Calculated properties

According to PBEsol, the (112̄0) face of rhombohedral K₄PtNi [R3̄m, no. 166] (film thickness 5.3 Å) has an electron affinity χ of 1.90 eV.
According to HSE06@PBE, the (11-20) surface of InGaS3 [R3c] (12.7 Å film) has an electron affinity χ of 4.89 eV.
At the LDA level, the (100) face of tetragonal CrNbO₄ [I4̄m2, no. 119] (film thickness 7.7 Å) shows an electron affinity χ of 4.99 eV.
At the PBE level, the (100) surface of matlockite-type BaFI [P4/nmm] (4.6 Å film) shows an electron affinity χ of 1.60 eV.